| formula | space group | functional | remark | energy relative to the Pmm2 ordering with 29% unlike pairs [meV atom⁻¹] |
|---|---|---|---|---|
| tetragonal AsIn₄NP₂ | I4̄2m | PBEsol | doubtful: a label or description may not fit the structure that was computed | -23.54 |